First-principles data

optB88-vdW//rev-vdW-DF2 gives Al(CH3CH(CH2)CH3)Cl2 adsorbed on Al-terminated RuAl(100) (remark: the same calculation in rev-vdW-DF2 missed its lab check on binding energies) an adsorption free energy in the harmonic approximation at 200 °C and 10 Pa of -1.02 eV, an adsorption free energy in the harmonic approximation at 300 °C and 10 Pa of -0.73 eV and an adsorption free energy in the harmonic approximation at 400 °C and 10 Pa of -0.44 eV.